* gas-phase reaction Co(tBu-dad)2 → Co(tBu-dad) + tBu-dad, tBu-dad: 1,4-di-tert-butyl-1,4-diazabutadiene: PBE0-D3(BJ) r(Co-N), leaving ligand, reactant geometry 1.970 Å, total bond order to the leaving ligand (Wiberg-Mayer analysis) 0.78, Q_Bader(L), L = leaving ligand, reactant geometry -0.60 e, electronic bond dissociation energy without fragment relaxation 434 kJ mol⁻¹
* gas-phase reaction CoCl2(NH2Me) → CoCl2 + MeNH2: PBE0-D3(BJ) r(Co-N), leaving ligand, reactant geometry 2.063 Å, total bond order to the leaving ligand (Wiberg-Mayer analysis) 0.31, relaxed force constant of the dissociating bond 121 N/m, Q_Bader(L), L = leaving ligand, reactant geometry 0.15 e, electronic bond dissociation energy without fragment relaxation 147 kJ mol⁻¹